r²SCAN gives ordered Ga0.75Al0.25P0.25Sb0.75 (Pmm2) a hole conductivity effective mass (directional harmonic mean) of 0.116 m0.
r2SCAN+D3(BJ) gives CO2-III (Cmce) (+2.4% uniaxial strain along [100]) a hole conductivity effective mass (directional harmonic mean) of 2.794 m0, an elastic strain energy of -0.025 meV/atom and a stress along the uniaxial loading direction (positive for tension) of 0.370 GPa.
r²SCAN gives Na2MgZnF6 (R3) (remark: doubtful) a hole conductivity effective mass (directional harmonic mean) of 6.824 m0.
r²SCAN predicts that Ca2 Ge3 O8 (C2/m) (remark: doubtful) has a hole conductivity effective mass (directional harmonic mean) of 2.467 m0.
r2SCAN+D3(BJ) gives C5H3I2N (Fmm2) a hole conductivity effective mass (directional harmonic mean) of 1.020 m0.
r²SCAN gives Cd2 Cl6 Mg1 (C2/m) (on the lattice of MgZn2Cl6) (remark: doubtful) a hole conductivity effective mass (directional harmonic mean) of 2.260 m0.
HSE06 gives Ga2 Se1 Te2 (Imm2) (+0.75% uniaxial strain along [100]) (remark: doubtful) a hole conductivity effective mass (directional harmonic mean) of 0.429 m0.
PBEsol predicts that Ba3ZnAs2O (P4/mmm) (at 0.5 GPa) (remark: doubtful: the gap is so narrow that the bands may be inverted) has a hole conductivity effective mass (directional harmonic mean) of 0.233 m0.
r²SCAN predicts that Cs1 O4 Rb2 Re1 (P-42c) (remark: doubtful) has a hole conductivity effective mass (directional harmonic mean) of 4.197 m0.
vdW-DF-C09 gives GeBi2Te4 (R-3m) (+2% biaxial strain in the (10-10) plane, other dimensions held) a hole conductivity effective mass (directional harmonic mean) of 0.099 m0, an elastic strain energy of 7.828 meV/atom and an average in-plane stress (tensile positive) of 1.791 GPa.
HSE06 predicts that H6 Pd1 Rb2 (Fm-3m) (remark: doubtful) has a hole conductivity effective mass (directional harmonic mean) of 4.193 m0.
SOGGA predicts that CdSbTe2Cl (C2/m) has a hole conductivity effective mass (directional harmonic mean) of 0.603 m0.